Simulation summary

1. amorphous HfO2 with 6.7 OH/nm², reaction O-[C3H9Si]* + Hf(OiPr)4 → O-Hf(OiPr)3* + [C3H9Si]OiPr (Hf(OiPr)4 = tetraisopropoxohafnium) at a full inhibitor layer of (dimethylamino)trimethylsilane (bound by SiMe3(NMe2) + H* → SiC3H9* + C2H7N; 2.5 per nm²), surface cell area 1.19 nm²: r2SCAN+rVV10 (remark: not checked against measurements; one patch of a glass that a learned potential made) ΔE‡ relative to the separated reactants 0.08 eV, ΔEr for forming the adsorbed products from the non-interacting reactants -0.90 eV, reaction energy including product desorption, relative to the separated reactants -0.56 eV
2. clean Ru(0001) surface, reaction NiCp2 → C10H9Ni* + H* (by C-H scission; NiCp2 = bis(cyclopentadienyl)nickel) at a full inhibitor layer of (dimethylamino)trimethylsilane (bound by SiMe3(NMe2) → SiC5H14N* + ½ H2; 1.9 per nm²), less one molecule per cell,, surface cell area 1.57 nm²: rev-vdW-DF2//r2SCAN+rVV10 (remark: not checked against measurements; a higher saddle may lie on the way) ΔE‡ relative to the separated reactants -2.34 eV, Ea from the adsorbed state 1.19 eV, ETS(inhibited) − ETS(uninhibited), each at its best site 1.30 eV
3. clean Cu(111) surface, reaction HfCp(NMe2)3 → Hf(C5H5)(NMe2)2* + NMe2* (HfCp(NMe2)3 = (cyclopentadienyl)tris(dimethylamido)hafnium) at a full inhibitor layer of (dimethylamino)dimethyl(octyl)silane (bound by SiMe2(nOct)(NMe2) → SiC12H28N* + ½ H2; 1.3 per nm²), surface cell area 1.48 nm²: rev-vdW-DF2//r2SCAN+rVV10 (remark: not checked against measurements; an unconfirmed saddle) ΔE‡ relative to the separated reactants 1.79 eV, Ea from the adsorbed state 2.47 eV, ETS(inhibited) − ETS(uninhibited), each at its best site 1.99 eV
4. pristine (100) surface of TiN, reaction RuCpEt(CO)2 → Ru(C5H5)Et(CO)* + CO* (RuCpEt(CO)2 = dicarbonyl(cyclopentadienyl)(ethyl)ruthenium) at a full inhibitor layer of acetic acid (bound by AcOH → C2H3O2* + ½ H2; 5.6 per nm²), less one molecule per cell,, surface cell area 1.78 nm²: r2SCAN+rVV10 (remark: not checked against measurements) ΔE‡ relative to the separated reactants 0.66 eV, Ea from the adsorbed state 1.90 eV, ETS(inhibited) − ETS(uninhibited), each at its best site 1.28 eV, ΔEr for forming the adsorbed products from the non-interacting reactants 0.55 eV
5. bare W(110), reaction MoCl5 → MoCl4* + Cl* at a full inhibitor layer of octylphosphonic acid (bound by OctPO3H2 → PC8H18O3* + ½ H2; 5.4 per nm²), less one molecule per cell,, 1.48 nm² cell: optB88-vdW//r2SCAN+rVV10 (remark: not checked against measurements; an inhibitor lifts off the surface, over an unknown barrier; from a constrained structure, not a true saddle; includes a rearrangement of the surface; other bonds change too; the inhibitors move aside, over an unknown barrier; the reference layer relaxed to a lower form; the top may be a constrained point on the way into the layer; the top may be too high) ΔE‡ relative to the separated reactants -0.13 eV, ETS(inhibited) − ETS(uninhibited), each at its best site 5.86 eV
6. amorphous SiO2 with 4.1 OH per nm², reaction O-H* + AlHMe2 → O-AlHMe* + CH4 (AlHMe2 = hydridodimethylaluminium) at a full inhibitor layer of (dimethylamino)trimethylsilane (bound by SiMe3(NMe2) + H* → SiC3H9* + C2H7N; 2.8 per nm²), less one molecule per cell,, 1.45 nm² cell: rev-vdW-DF2//r2SCAN+rVV10 (remark: not checked against measurements; one patch of a glass that a learned potential made; the slab has a lower form) ΔE‡ relative to the separated reactants -0.16 eV, Ea from the adsorbed state 0.66 eV, ETS(inhibited) − ETS(uninhibited), each at its best site 0.70 eV, ΔEr for forming the adsorbed products from the non-interacting reactants -2.44 eV, reaction energy including product desorption, relative to the separated reactants -2.26 eV
7. adsorbate-free amorphous Al2O3, reaction [C6H6N]* + Ru(tmm)(CO)3 → [C6H6N]Ru(tmm)(CO)2* + CO (Ru(tmm)(CO)3 = tricarbonyl(trimethylenemethane)ruthenium) at a full inhibitor layer of aniline (bound by aniline → C6H6N* + H*; 2.7 per nm²), surface cell area 1.11 nm²: optB88-vdW//r2SCAN+rVV10 (remark: not checked against measurements; an unconfirmed saddle; one patch of a glass that a learned potential made) ΔE‡ relative to the separated reactants 0.94 eV, Ea from the adsorbed state 2.17 eV